Computed values

At the PET-OMAD-S (machine-learned potential) level, PbCs2Br2ClI in No. 107 shows a formation energy of -1.51 eV per atom.
According to DFT (PBEsol), GaAlMg3Se6 in No. 160 (remark: without LO-TO splitting) has a highest zone-center phonon frequency of 354 cm⁻¹.
At the PET-MAD-S 1.6 (machine-learned potential) level, Sn2F3Br in No. 63 shows a volume of 21.3 Å³ per atom.
According to MS0, Zr4Si2CN in P-3m1 (-1.5% biaxial strain in the (0001) plane) has a density of states within about 0.2 eV of the Fermi level of 0.323 states/eV per atom, an energy relative to the unstrained cell of 6.280 meV/atom and a mean in-plane stress, positive in tension of -4.176 GPa.